Calculated properties

compound	symmetry	functional	indirect-exciton binding energy Eb with phonon screening included [eV]	Eb (lowest exciton, electronic + ionic screening) [eV]	lowest-exciton radius r_exc including lattice polarization [Å]	energy below which phonons contribute 90% of the ionic screening [meV]	ionic-screening reduction in Eb relative to its value with electronic screening only (lowest exciton, direct or indirect) [%]
Mg4HgS5	C2/m, no. 12	r2SCAN+rVV10	0.0590	0.0590	9.5	51	64